DFT results

Calculations on h-BN-like layered hexagonal ZnO (layers held flat) (in-plane lattice fixed to that of wurtzite (0001) at -2% biaxial strain) with PBEsol (remark: not checked against measurements) yield a lattice parameter a of 3.165 Å and a lattice parameter c of 5.078 Å. Calculations on the polar Pca2₁ phase of Hf0.5Zr0.5O2 with 6.25 cat.% Lu and compensating vacancies on 1.56% of O sites ((111) film, biaxial strain ε = -2%, one quasi-random cation arrangement in a Hf15Zr15Lu2O63 cell) with LDA (remark: not checked against measurements) yield a lattice parameter a of 5.152 Å, a b lattice parameter of 4.973 Å and a lattice parameter c of 5.016 Å. Calculations on wurtzite AlN with P on 8.33% of the anion sites (stress-free, Al48P4N44 cell) with HSE06 (remark: not checked against measurements) yield a lattice parameter a of 3.167 Å and a lattice parameter c of 5.064 Å. With LDA, we obtain for w-GaN:In with In at 8.33% of cation sites ((0001) film, biaxial strain ε = +1%, one quasi-random cation arrangement in a Ga44In4N48 cell) (remark: not checked against measurements) a lattice parameter a of 3.214 Å and a lattice parameter c of 5.156 Å. With LDA, we obtain for perovskite BaZrO3 ((001) film at +1% biaxial strain, space group Fmmm, pseudocubic axes a ≤ b) (remark: not checked against measurements; its symmetry isn't settled) a lattice parameter a of 4.187 Å, a b-axis lattice constant of 4.187 Å, a c of 4.118 Å, a unit-cell volume per formula unit (V/Z) of 72.21 Å^3 and an average cation–anion–cation bond angle between linked octahedra of 172.1 deg. Calculations on wurtzite GaN with La on 16.7% of the cation sites (stress-free, one quasi-random Ga40La8N48 cell) with r2SCAN (remark: not checked against measurements) yield a lattice parameter a of 3.322 Å and a lattice parameter c of 5.344 Å. Calculations on r-TiO2 (rutile phase) ((110) thin film, 0% in-plane biaxial strain, P42/mnm structure, parent rutile axes a ≤ b) with LDA (remark: not checked against measurements) yield a lattice parameter a of 4.552 Å, a b-axis lattice constant of 4.552 Å, a c of 2.919 Å and a unit-cell volume per formula unit (V/Z) of 30.24 Å^3. Calculations on TiO2:In (rutile, 2 In_Ti + 1 V_O in 8 f.u.) (zero-stress geometry, most favorable configuration found, SG Imm2, directions from the ideal rutile cell, a ≤ b) with LDA (remark: not checked against measurements) yield a lattice parameter a of 4.639 Å, a b-axis lattice constant of 4.639 Å, a c of 3.053 Å, a unit-cell volume per formula unit (V/Z) of 32.78 Å^3 and a greatest deviation of any interaxial angle from 90° of 3.7 deg. With PBEsol, we obtain for NbRh3 in P63/mmc a lattice parameter a of 5.4713 Å and a c of 4.3879 Å. Calculations on cubic Co-Al compound CoAl in Pm-3m with PBEsol yield a lattice parameter a of 2.824 Å. Measurements on it find a = 2.864 Å (β, CsCl type). Calculations on rock salt GaN with compensating vacancies on 4.17% of the cation sites and compensating vacancies on 4.17% of the N sites (unstrained Ga46N46 supercell) with r²SCAN+rVV10 yield a lattice parameter a of 4.239 Å. With r²SCAN+rVV10, we obtain for Sn-substituted perovskite CaTiO3 (1 Sn on Ti sites per 8 formula units) (stress-free, space group P1, pseudocubic axes a ≤ b ≤ c) (remark: not checked against measurements) a lattice parameter a of 3.819 Å, a b-axis lattice constant of 3.831 Å, a c of 3.834 Å, a unit-cell volume per formula unit (V/Z) of 56.07 Å^3, an average cation–anion–cation bond angle between linked octahedra of 153.1 deg and a greatest deviation of any interaxial angle from 90° of 1.1 deg.